Simulation summary

## anatase TiO2, (001) film at -3% biaxial strain, space group I41/amd
PBEsol results
remark: not checked against measurements
calculated electronic band gap: 2.46 eV

## Au5/Cu(111), most stable flat-lying geometry
r2SCAN+rVV10 results
shortest Au-Au bond length in the cluster: 2.76 angstrom
minimum distance to surface Cu atoms: 2.51 angstrom
Bader net charge on the supported cluster (positive = electron-deficient): -1.11 e
Hirshfeld net spin population N↑ − N↓ of the cluster: 0.0 μ_B
binding energy of the cluster to the surface, relative to the free cluster in the same frozen geometry (positive if bound): 9.33 eV

## the gas-phase ion-pair formation e⁻ + ZrCl4(NH3) → ZrCl4⁻ + NH3⁺ + e⁻
ωB97M-V//ωB97X-D3(BJ) results
remark: not checked against measurements
thermodynamic energy threshold E_thr at 0 K: 9.38 eV

## tetragonal (P42/nmc) Hf0.5Zr0.5O2 with Ge on 25% of the cation sites, stress-free, one quasi-random Hf12Zr12Ge8O64 cell
LDA results
remark: not checked against measurements; the tetragonal cell is distorted, and is tetragonal only on average
calculated electronic band gap (counting any defect levels): 3.63 eV

## Al5 W1 (P6_322, No. 182), W_Al–Al_i defect pair, most stable configuration found
r2SCAN results
defect relaxation volume (216-site supercell): 26.1 Å3

## rutile GeO2 (P42/mnm), Hf on Ge's site, neutral, 1e20 defects/cm³, averaged over directions
HSE06 (partly with r2SCAN force constants) + T-matrix and Boltzmann transport results
remark: the same calculation in r2SCAN missed its lab check
lattice contribution to the thermal conductivity at 200 K: 56.1 W/(m K)
lattice contribution to the thermal conductivity at 400 K: 28.3 W/(m K)
lattice contribution to the thermal conductivity at 600 K: 19.1 W/(m K)

## bare Si(100), with buckled dimers (p(2×2)), C atom (bonded to 2 H, and to 2 Si of the surface) of intact adsorbed CH2, coverage 0.85 per nm²
PBEsol ΔSCF on r2SCAN+rVV10 geometries results
C 1s binding energy (referenced to the vacuum level of the adsorbate-free surface, calibrated to one measured line): 288.65 eV

## Rh(cyclo[CH2CHCHCHCHCH])(EtCp) adsorbed on Rh(111)
r2SCAN+rVV10//rev-vdW-DF2 results
remark: the same calculation in rev-vdW-DF2 missed its lab check; the slab's lower magnetic state isn't used
E_f [reference phases: Rh(s), CH4(g), H2(g)]: 11.53 eV

## amorphous SiO2 film surface with an areal OH density of 4.1/nm², reaction OH* + AcOH → OAc* + H2O (AcOH = acetic acid), 1.45 nm² surface unit cell, gas-phase pressure of 10 Pa
transition-state theory on optB88-vdW//r2SCAN+rVV10 results
remark: r2SCAN+rVV10 missed its lab check on sticking probabilities; one patch of a glass that a learned potential made; the slab has a lower form
Arrhenius activation energy for reaction from the adsorbed state (250 °C): 1.06 eV
log10 of the forward rate constant from the adsorbed state (s⁻¹) at 250 °C: 2.0
log10 of the reverse rate constant in s⁻¹ at 250 °C: 6.3
base-10 logarithm of the reactive sticking coefficient, 250 °C: -5.3

## amorphous InGaZnO4 (cooled at 3 K/ps), O atom (bonded to 2 Ga and 1 Zn; 2.99 Å from the defect) at an O vacancy (charge 0; the missing O was bonded to 1 Ga and 2 Zn; nearest metals Zn at 1.5 Å, Ga at 1.7 Å, Zn at 1.9 Å, Zn at 3.2 Å and Zn at 3.5 Å)
HSE06 on r2SCAN geometries results
remark: such values missed their lab check; a learned potential made the glass
¹⁷O quadrupole coupling C_Q (eQV_zz/h): 4.88 MHz

## Cl in place of one Al atom 5.3 Å below the Al-terminated Al3Ta(110) surface
r2SCAN+rVV10 on rescaled rev-vdW-DF2 geometries results
remark: the same calculation in rev-vdW-DF2 missed its lab check on pure metals
energy to replace one aluminum atom with chlorine, referred to gaseous HCl less half a molecule of H2 and to solid aluminum: 4.19 eV

## O-enriched TiN(001)/monoclinic HfO2(010)/TiN(001) heterostructure (O excess of 3.7 nm⁻²), Ti atom (bonded to 2 O at 1.93 to 2.21 Å and 4 N at 2.02 to 2.25 Å; bonded to the added O; in the electrode's outer plane) at O on N's site (in the electrode's outer plane) in a stack
r2SCAN ΔSCF results
remark: atoms' shifts narrowly missed their lab check; one small model of the interface
ΔEB(Ti 2p) relative to the same atom in the defect-free system: 0.02 eV

## single Fe atom on free-standing graphene with a six-atom hole (one ring), adsorption geometry, 66-atom sheet under periodic boundary conditions
r2SCAN+rVV10 results
electron work function at the surface on the atom's side: 4.67 eV

## O1 Ti2 Zr1 (Cmmm, No. 65), unit cell chosen so that c < a < b
r2SCAN + Boltzmann transport with electron-phonon scattering results
remark: this method missed its lab check on Hall coefficients for a constant mean free path
ordinary Hall coefficient R0 at 295 K in a weak field parallel to a (negative for electron-like carriers): -0.941 ×10⁻¹⁰ m³/C
low-field Hall coefficient R0 for H ∥ b at T = 295 K: 1.76 ×10⁻¹⁰ m³/C
ordinary part of the weak-field Hall coefficient at 295 K for H//c (RH < 0 if electron-like): -3.09 ×10⁻¹⁰ m³/C
ordinary Hall coefficient R0 in the weak-field limit at 295 K, averaged over directions (negative for electron-like carriers): -0.755 ×10⁻¹⁰ m³/C
lattice-scattering-limited Hall mobility at 295 K based on averages over directions: 2.6 cm2/V·s

## free pair of neutral neon and iodine atoms, lowest potential curve found, separated-atom asymptote set to zero
scalar-relativistic CCSD(T) results
remark: not checked against measurements
potential energy of interaction with the atoms 3 Å apart: 0.045 eV

## monoclinic hafnium oxide (P2_1/c, No. 14), C_O defect, charge +1, spin 1/2, on the O site with 3 Hf at a mean 2.08 Å, about C1 symmetry, nucleus: O with 4 Hf at 2.12 to 2.24 Å, 2.68 Å from the atom with the most spin
r2SCAN on HSE06 geometries results
remark: in a test radical the isotropic part was over 25% off the all-electron value
isotropic ¹⁷O hyperfine constant A_iso: -6.67 MHz
b(¹⁷O) in A∥ = a + 2b: -2.22 MHz

## amorphous In-Ga oxide (In:Ga = 1:2), Ga atom (bonded to 5 O at 1.89 to 2.06 Å), defect-free, quenched sample 1
LAK on r2SCAN geometries results
remark: such values missed their lab check; a learned potential made the glass
⁷¹Ga quadrupolar coupling constant C_Q: -20.8 MHz

## 6-atom Cu cluster on TiN(111), with a full layer of O in the places of the next N, and H on one O in three
r2SCAN+rVV10 results
remark: an idealized termination; this method missed its lab check; reactions weren't searched for, so a lower one may exist
relative energy of the surface-bond-cleaving geometry versus the lowest-lying intact geometry: -0.87 eV

## amorphous In-Zn oxide (In:Zn = 1:2), O atom (bonded to 3 In and 1 Zn; 2.69 Å from the defect) at an O vacancy (charge +2; the missing O was bonded to 3 In and 2 Zn; nearest metals Zn at 2.2 Å, In at 2.4 Å, In at 2.4 Å, Zn at 2.4 Å and In at 2.6 Å)
r2SCAN results
remark: such values missed their lab check; a learned potential made the glass
¹⁷O quadrupole coupling C_Q (eQV_zz/h): 1.55 MHz
quadrupolar asymmetry: 0.74

## amidinate species NiO(Me-amd) adsorbed on a (111)-oriented nickel surface, Me-amd: N,N'-dimethylacetamidinate
rev-vdW-DF2 results
q_Bader(ads): -0.98 e
adsorption-induced work function change at a coverage of one adsorbate per 0.85 nm²: -1.35 eV
wavenumber of the stiffest harmonic adsorbate mode: 3025 1/cm

## free pair of neutral beryllium and tantalum atoms, lowest state found, head-on (180° c.m. scattering), c.m. energies
scalar-relativistic PBE0 results
remark: not checked against measurements
minimum approach distance at an energy of 300 eV: 0.577 angstrom
minimum approach distance at an energy of 1000 eV: 0.3846 angstrom
minimum approach distance at an energy of 3000 eV: 0.2461 angstrom

## polar orthorhombic HfO2 whose cation sites are 6.25% Gd and 6.25% Sc, with 3.12% of the O sites vacant to compensate, zero external stress, single Hf28Gd2Sc2O62 SQS cell, concerted ferroelectric switching by O migration across the cation layers via Pbcm
r2SCAN+rVV10 results
anion switching displacement relative to the cations (mean): 0.742 angstrom
effective charge of an anion over its travel: -2.02 e

## gaseous GeCl3(OCH2CF3), name: trichloro(2,2,2-trifluoroethoxy)germane
ωB97X-D3(BJ) results
smallest germanium–chlorine internuclear separation (central atom to ligand): 2.105 angstrom
center-to-ligand d_max(Ge–Cl): 2.115 angstrom
internuclear separation R(Ge–O): 1.753 angstrom
min ∠Cl-Ge-Cl: 109 °
maximum Cl–Ge–Cl valence angle: 110 °
smallest angle subtended at germanium by its chlorine and oxygen neighbours: 106 °

## the aqueous conversion of [CoCl(OH)(H2O)4]⁺ (octahedral, singlet) to [CoCl(OH)(H2O)4]⁺ (octahedral, quintet)
LC-ωPBE-D3(BJ)/SMD//B3LYP-D4 with no outer waters results
remark: not checked against measurements; a closed shell was kept, though an open one is lower; a species may have a lower form
ΔG°(25 °C): 5.1 kJ/mol

## dissociation of adsorbed CH3NH2 into adsorbed CH3NH and an adsorbed H atom on Si-terminated IrSi(011) (axes b < a < c)
r2SCAN+rVV10//rev-vdW-DF2 results
remark: not checked against measurements
surface reaction energy ΔE, each adsorbate in its own cell: 0.03 eV

## cubic boron arsenide, Y_B defect, q = 0, Y displaced into an interstitial–vacancy-like geometry, n_def = 1 × 10²⁰ cm⁻³
HSE06 (partly with r2SCAN force constants) + T-matrix and Boltzmann transport results
remark: the same calculation in r2SCAN missed its lab check; from a small supercell, whose images affect the defect strongly
average inverse phonon lifetime due to defects at 1.5 THz: 1.5 ns⁻¹
average inverse phonon lifetime due to defects at 2 THz: 8.3 ns⁻¹
average inverse phonon lifetime due to defects at 3 THz: 140 ns⁻¹
average inverse phonon lifetime due to defects at 4 THz: 130 ns⁻¹
average inverse phonon lifetime due to defects at 6 THz: 99 ns⁻¹
average inverse phonon lifetime due to defects at 8 THz: 100 ns⁻¹

## the reaction MoO2Cl2* → MoO2Cl* + Cl* on Mo(321) precovered with 10.8 O per nm², 1.11 nm² cell
harmonic transition-state theory on optB88-vdW//rev-vdW-DF2 results
remark: the same calculation in rev-vdW-DF2 missed its lab check on clean surfaces' barriers; the layer rearranges into a higher form than its reference, and a lower one may exist; an adsorbed state may be short-lived; may be too fast, as any rise to the separated fragments isn't counted; further bonds break past the saddle
log10 of the rate constant of the forward reaction in s⁻¹ at 200 °C: 11.1
log10 of the rate constant of the forward reaction in s⁻¹ at 300 °C: 11.4
log10 of the rate constant of the forward reaction in s⁻¹ at 400 °C: 11.6

## non-crystalline In-Zn oxide of metal composition In:Zn = 2:1, In atom (neighbours O at 2.04, 2.12, 2.18, 2.25, 2.26 and 2.60 Å; nearest metal In at 3.14 Å; 5.74 Å from the defect) at an O vacancy (charge +1; the missing O was bonded to 1 In and 3 Zn; nearest metals Zn at 1.9 Å, Zn at 2.4 Å, In at 2.4 Å, Zn at 2.5 Å and In at 3.3 Å)
r2SCAN results
remark: not checked against measurements; a learned potential made the glass; this method's Ga and In couplings were 30 to 70% too small in two measured radicals; the isotropic part lacks core polarization; this form is never the stable one in HSE06
isotropic hyperfine parameter a for In-115: 56.5 MHz
¹¹⁵In A-tensor principal value (smallest by absolute value): 54.4 MHz
¹¹⁵In hyperfine coupling tensor principal component (intermediate in magnitude): 54.7 MHz
¹¹⁵In HFCC (largest-magnitude principal component): 60.4 MHz

## amorphous SiOCN (hydrogen content 11 at.%, cell composition Si40O40N18C10H14), reaction Si-N + NH3 → Si-NH2 + H-N of one molecule with one Si-N bond, for cleavage of one typical 1.77 Å bond between the Si under attack (bound to 1 O, 2 N, 1 C) and the departing N (bound to 3 Si, at 107° and 122° to that bond)
PBE0-D3(BJ) on r2SCAN+rVV10 geometries results
remark: the glass is a bond-switching model; leaves out any barrier to the bond's final parting
calculated Γ-point band gap of the cell at the transition state: 6.39 eV

## AlN(0001) slab in which three of every four top aluminum atoms carry NH2 and the fourth carries NH3, reaction N-H* + HfCp2Cl2 → N-Hf(C5H5)Cl2* + CpH (with that N pulled off the surface, so that the unit has no bond to the surface; HfCp2Cl2 = dichlorobis(cyclopentadienyl)hafnium), 1.00 nm² surface unit cell, gas-phase pressure of 10 Pa
transition-state theory on optB88-vdW//r2SCAN+rVV10 results
remark: r2SCAN+rVV10 missed its lab check on sticking probabilities; a higher saddle may lie on the way; a lower path may exist; the polar slab has an unscreened field; with estimated vibrations
log10 of the forward rate constant from the adsorbed state (s⁻¹) at 250 °C: -13.0

## glassy AlOF, reaction Al* + F* + Al(CH3)3(g) → Al(CH3)* + AlF(CH3)2(g) at a top Al atom (originally bonded to 4 F and 2 O), with surface reconstruction, 1.39 nm² surface cell
HSE06-D3(BJ)//r2SCAN+rVV10 results
remark: not checked against measurements; one site of one small amorphous model
ligand-uptake reaction energy: -0.03 eV

## extra Li atom in amorphous SiOₓ with x = 1.75, total charge +1, sample mean over the set of cells
HSE06 on r2SCAN geometries results
remark: not checked against measurements; the glass is a bond-switching model
barrier to diffuse 10 Å from its lowest-energy site: 0.70 eV